Calculated properties

r2SCAN gives an O atom (bonded to 1 Ga and 2 Zn; 2.93 Å from the defect) at interstitial H (charge -1; as H on metal; nearest metals Zn at 1.7 Å, In at 1.9 Å, Ga at 3.1 Å, Ga at 3.4 Å and Zn at 3.4 Å) in amorphous InGaZnO4 with a low mass density of 5.53 g cm⁻³ (remark: not checked against measurements; a learned potential made the glass; usually not the lowest form at this charge; without the cell's charged background, about 0.2 eV higher per unit of positive charge; with the core hole its sign may differ) an initial-state ΔBE(O 1s) vs. the O mean in the defect-free film of -0.64 eV and an O 1s binding energy shift without final-state effects, relative to the same atom in the absence of the defect of -0.17 eV.